Simulation summary

- α-Al2O3 (R-3c), vanadium (V, which isn't a vacancy) on Al's site, charge 0, spin 1, about C3 symmetry, nucleus: Al with 6 O at 1.85 to 1.97 Å, 3.52 Å from the atom with the most spin, mean of 6 alike: HSE06 (remark: the isotropic part lacks core polarization) a_iso(²⁷Al) 3.08 MHz, ²⁷Al dipolar hyperfine coupling b (A∥ = a_iso + 2b) 0.61 MHz
- AlN, substitutional calcium on the aluminum site adjacent to substitutional silicon on the aluminum site, charge +1, spin 1/2, about C1 symmetry, nucleus: Al with 4 N at 1.86 to 1.90 Å, 1.9 Å from the atom with the most spin, the higher in isotropic coupling's size of 2 such: DD-PBE0 on HSE06 geometries (remark: the isotropic part lacks core polarization) a_iso(²⁷Al) -28.3 MHz, ²⁷Al dipolar hyperfine coupling b (A∥ = a_iso + 2b) 0.86 MHz